Simulation summary

* Sn2AuSb (R3m): rev-vdW-DF2 density of electronic states g(E) within roughly 0.2 eV on either side of the Fermi level 0.522 states/eV per atom, mean Fermi speed 8.168 10⁵ m/s
* ZnLa7 (Fm-3m): mBEEF (remark: doubtful) density of electronic states g(E) within roughly 0.2 eV on either side of the Fermi level 1.033 states/eV per atom
* dhcp Pd (P6_3/mmc), -1.6% strain applied along the [11-20] axis: LAK density of electronic states g(E) within roughly 0.2 eV on either side of the Fermi level 2.233 states/eV per atom, mean Fermi speed 2.210 10⁵ m/s, strain-induced change in total energy 0.510 meV atom⁻¹, longitudinal stress in uniaxial tension (+) or compression (−) -0.823 GPa
* Ac2Cs2SeS3 (Pm): r²SCAN (remark: doubtful) directional harmonic mean hole mass ⟨1/m_h*⟩⁻¹ 0.834 m_0